{"formula": "clean (0001) surface of cobalt in comparison with amorphous SiO2 bearing 4.1 OH per square nanometer", "case": "initial uptake of pentakis(dimethylamido)tantalum with no inhibitor, precursor at 10 Pa", "xc": "transition-state theory on r²SCAN+rVV10 (no better than guessing on published processes)", "remark": "this method missed its lab check on sticking probabilities; first steps on ideal surfaces, not a film's selectivity; one patch of a glass that a learned potential made; the slab has a lower form; this approach missed its lab check on selectivity; uptake on Co(0001) may be too high", "log10 of the uptake selectivity for Co(0001) over SiO2 (ratio of rates) at 150 °C": 0.0, "log10 of the uptake selectivity for Co(0001) over SiO2 (ratio of rates) at 250 °C": 0.0, "log10 of the uptake selectivity for Co(0001) over SiO2 (ratio of rates) at 350 °C": 0.0}